First-principles data

At the r2SCAN + T-matrix and Boltzmann transport level, N at an interstitial site in zinc-blende SiC (charge state q = 0, spin S = 1/2, defect density 1×10²⁰ cm⁻³) (remark: this method missed its lab check; leaves out scattering by the defect's spin or reorientation; may not be converged in the phonon mesh) shows a κ_lat at 300 K with boundary scattering (L = 20 nm) of 30.5 W m-1 K-1, a κ_lat at 300 K with boundary scattering (L = 100 nm) of 67.0 W m-1 K-1 and a κ_lat at 300 K with boundary scattering (L = 1000 nm) of 114 W m-1 K-1.